Simulation summary

Q: What does r²SCAN give for interstitial H in Sc2Pd21P6 (Fm-3m)?
A: The binding energy of a single interstitial H atom is -0.35 eV, the ΔV on adding one H atom is 3.7 Å3 and the change in total magnetization of the cell upon insertion of one H atom is 0.00 μB.

Q: What does r²SCAN give for the (100) surface of Pd5Sn2 (Pnma)?
A: The work function Φ is 4.5 eV.

Q: What does HSE06 with spin-orbit coupling where it matters, over all directions give for TiSn2O6 (P42/mnm)?
A: The me* is 0.97 m₀.

Task: estimate the HSE result for BiInO2 (R-3m).
Answer: theoretical band gap 0.0 eV

Task: estimate the r²SCAN result for Gd8Nb7VO32 (C2) (remark: the magnetic order is undecided).
Answer: net magnetization 0.0 μB/atom

Q: What does r²SCAN+U+rVV10 give for the (20-1) surface plane of α-CoV2O6 (C2/m)?
A: The surface energy is 1.1 J/m².

Q: What does HSEsol give for zinc-blende InP (F-43m)?
A: The net magnetization is 0.0 μB/atom.

Task: estimate the r²SCAN+rVV10 result for Ge5Te4Se (I4/mmm).
Answer: enthalpy of formation 0.0 eV per atom

Task: estimate the r²SCAN+rVV10 result for pyrite-type MgSe2.
Answer: density ρ 4.53 g/cm3, energy above the convex hull of competing phases -22 meV per atom and cohesive energy per atom 3.41 eV per atom

Q: What does r²SCAN give for Li3MgAg6 (P2_1/m)?
A: The compression modulus is 60 GPa.

Task: estimate the r²SCAN+U ΔSCF, scaled to measurement result for Sr2(PO4)I (P21/c).
Answer: estimated lowest 4f→5d absorption energy of Ce³⁺ 3.80 eV

Task: estimate the r²SCAN result for PbLa2Te4 (I-42d).
Answer: enthalpy of formation -1.4 eV per atom

Q: What does r²SCAN+rVV10 give for the (010) surface plane of Na2Te4O9 (P-1)?
A: The EA (semi-local DFT) is 2.87 eV and the ionization potential (semilocal DFT) is 6.23 eV.

Q: What does r²SCAN+rVV10 give for the (001) surface plane of Ag3Sn2Te4 (C2/c)?
A: The surface energy is 0.4 J/m².

Task: estimate the r²SCANh result for Ca16GaGe15O48 (P-1).
Answer: average volume per atom 10 Å³/atom

Q: What does r²SCAN give for the (111) surface plane of Aurivillius-phase SrBi2Ta2O9 (Cmc2_1)?
A: The surface energy is 1.0 J/m².

Q: What does r²SCAN give for a neutral Tb vacancy in Tb2Pt6Ga (C2/m) (Tb-rich)?
A: The defect formation energy is 5.0 eV.

Task: estimate the r²SCAN result for arsenic dissolved at low concentration in Ti8CN2 (C2/m).
Answer: As solution enthalpy -0.24 eV, solution energy of As referenced to its chemical potential at saturation 2.72 eV and As solute misfit volume ΔV 18.0 Å3

Q: What does r²SCAN give for Co2Pd (I4/mmm)?
A: The net magnetization is 1.4 μB/atom.

Q: What does r²SCAN+rVV10 give for Cu8Cd4Sn3TaTe8Se8 (Imm2)?
A: The net magnetization is 0.0 μB/atom.

Q: What does GGA-PBEsol give for the (10-10) surface plane of BaTaS3 (P6_3/mmc)?
A: The work function Φ is 3.1 eV.

Task: estimate the r²SCAN result for Ga2Ge2O7 (P21/c) (remark: no self-trapped carrier was found).
Answer: stabilization energy due to electron self-trapping 0.00 eV

Q: What does r²SCAN give for the (110) surface plane of TiCo4Ga3 (Im-3m) (remark: on the TiCo2Ga side of (110), O next to Ti, H to Co and Ti)?
A: The energy barrier for H2O dissociation from the molecularly adsorbed state (r²SCAN) is 0.45 eV, the r²SCAN transition state energy for dissociative chemisorption of H2O is -0.51 eV and the energy of dissociatively adsorbed H2O with adjacent fragments, using the r²SCAN functional is -1.67 eV.

Task: estimate the r²SCAN result for Pt3Ga5Ge (C2/c).
Answer: compression modulus 125 GPa